{"formula": "AsPO₄", "sg": "Pnma", "xc": "r2SCAN+rVV10", "vibrational free energy (50 K) [meV/atom]": 90, "vibrational free energy (100 K) [meV/atom]": 89, "vibrational free energy (200 K) [meV/atom]": 80, "vibrational free energy (298 K) [meV/atom]": 66, "vibrational free energy (600 K) [meV/atom]": -10, "vibrational free energy (1000 K) [meV/atom]": -162}
{"formula": "Sr₂Zn₂As₃", "sg": "C2/m", "xc": "r2SCAN + SOC", "remark": "The undoped crystal's own electrons and holes change the coefficient by 10 μV/K or more up to 10¹⁹ per cm³ at 600 K and up to 10¹⁹ at 900 K, and the second set's often at heavier doping and lower temperature too. Those values hang on the gap, and on giving electrons and holes the same relaxation time. r2SCAN usually makes a gap too narrow. HSE06 gives these bands a gap of 0.65 eV", "undoped carriers of each sign (300 K) [per cm³]": 2.4e+16, "undoped carriers of each sign (600 K) [per cm³]": 2e+18, "undoped carriers of each sign (900 K) [per cm³]": 1.2e+19}
{"formula": "Ni₂ScSbO₆", "sg": "R3", "xc": "r2SCAN+U", "rms displacement along one axis at 298 K (Ni) [Å]": 0.064, "rms displacement along one axis at 298 K (Sc) [Å]": 0.062, "rms displacement along one axis at 298 K (Sb) [Å]": 0.051, "rms displacement along one axis at 298 K (O) [Å]": 0.070}
{"formula": "Al₂SbAs", "sg": "P4̄m2", "case": "holes", "xc": "PBEsol on HSE06 bands + SOC", "drift mobility at 300 K (a) [cm²/(V s)]": 740, "drift mobility at 300 K (c) [cm²/(V s)]": 410}